compound, space group, case, theory, result
RbKBaSnI₆, R3, -, PBEsol, electron band mass 0.85 m0
Cd2HgZnSe4, Cm, -0.8% biaxial strain in the (001) plane, Stillinger-Weber (force field), elastic strain energy 1.036 meV per atom; ⟨σ∥⟩ (tension positive) -0.783 GPa
LaPtTe, P6̄m2, -, rev-vdW-DF2, elastic stiffness constant C13 55.16 GPa; elastic stiffness constant C33 103.0 GPa; elastic stiffness constant C44 41.08 GPa; Hill-averaged Poisson ratio 0.327; polycrystalline longitudinal sound velocity 3.680 km s⁻¹; transverse elastic wave velocity in the polycrystal 1.867 km s⁻¹
Zr₃PbO₈, C222, -, r2SCAN, electron band mass 1.89 m0